According to r²SCAN+rVV10, for the best-conducting or the mean polarisation, Mo₅Nb in #65 (remark: above a zero of ε1 at 2.11 eV that is too damped to count) has an energy of the first plasmon for the polarisation of highest conductivity or averaged over polarisations of 11.23 eV.
At the HSE06 level, Sr₂OSe in #59 shows an enthalpy of formation of -2.5 eV per atom.